First-principles data

Within HSE06 hybrid DFT, the (100) surface of NbRhNi (Amm2, #38) (13.5 Å slab) is found to have a work function Φ of 4.43 eV.
A slab cut parallel to the (100) plane of VRh₂ (about 10 Å thick, with platinum in place of the outermost rhodium) was studied in HSE06 hybrid DFT (remark: doubtful: this k-mesh is coarse for a metal), where its work function Φ equals 4.72 eV.
The (101̄0) surface of Pd₂Cu₇ (P3̄1m, #162) (7.8 Å slab) was studied in r2SCAN meta-GGA, where its work function Φ equals 4.34 eV.
Within BEEF-vdW, the (110) surface of Ta₅Pt (C2/m, #12) (6.3 Å slab) is found to have a work function Φ of 4.09 eV.
Within DFT-LDA, the (112̄0) surface of PdAuNiSn₂ (P3m1, #156) (8.7 Å slab) is found to have a work function Φ of 4.66 eV.
The (101̄0) surface of MnFeAs (P6̄2m, #189) (21.4 Å slab) was studied in DFT (PBEsol), where its work function Φ equals 4.28 eV.
Within DFT (PBEsol), the (11-20) surface of NiSiP2 (P3m1) (3.4 Å film) is found to have a work function Φ of 5.13 eV.
Within vdW-DF-C09, the (101) surface of CaLaCo4P4 (P4/mmm) (14.2 Å film) is found to have a work function Φ of 4.38 eV.
Within DFT-LDA, the (110) surface of VWGe₄ (C2/m, #12) (12.2 Å slab) is found to have a work function Φ of 5.05 eV.
Within r2SCAN meta-GGA, a slab cut parallel to the (110) plane of zirconium monotelluride (about 10 Å thick, with selenium in place of the outermost tellurium) is found to have a work function Φ of 3.67 eV.
Within BEEF-vdW, the (010) surface of Mg2Cu (Fddd) (4.5 Å film) is found to have a work function Φ of 3.76 eV.
The (100) surface of V₅Al (Cmmm, #65) (8.6 Å slab) was studied in HSE06 hybrid DFT, where its work function Φ equals 5.11 eV.